Computed values

Q: What does HSE06 on r2SCAN geometries give for a Ga atom (bonded to 4 O; 3.71 Å from the defect) at interstitial H (charge -1; as H on metal; nearest metals Zn at 1.6 Å, Zn at 1.8 Å, Ga at 3.0 Å, Zn at 3.4 Å and Zn at 3.4 Å) in amorphous InGaZnO₄ quenched at 3 K/ps (remark: such values missed their lab check; a learned potential made the glass; usually not the lowest form at this charge; includes a lasting rearrangement of the glass)?
A: The quadrupole coupling C_Q of ⁷¹Ga is 9.2 MHz.